ordered Zr0.5Ti0.5Se2 in P2/m, monoclinic was studied in PBEsol, where its density of states N(E) averaged over approximately EF ± 0.4 eV equals 0.281 states/eV per atom.
Within r2SCAN, V12MnAl3 in Pmmm, orthorhombic is found to have a density of states N(E) averaged over approximately EF ± 0.4 eV of 1.087 states/eV per atom.